Within hybrid DFT (HSE06), substitutional Ta on the Hf site adjacent to substitutional Zr on the Hf site in monoclinic hafnia in P2₁/c, monoclinic (charge -1, spin 1, about C1 symmetry, nucleus: O with 3 Hf at 2.12 to 2.24 Å and 1 Ta at 2.20 Å, 2.2 Å from the atom with the most spin) is found to have an isotropic hyperfine interaction with the oxygen-17 nucleus of 1.04 MHz, an electron–nuclear dipolar coupling constant T for ¹⁷O (A∥ = A_iso + 2T) of -2.65 MHz, a nuclear quadrupole coupling constant of ¹⁷O of -0.97 MHz, an electric field gradient asymmetry parameter of 0.52, a net unpaired spin inside the atomic Voronoi polyhedron of 0.071 electrons and an atomic p spin population ρp (PAW sphere) of 0.010 electrons.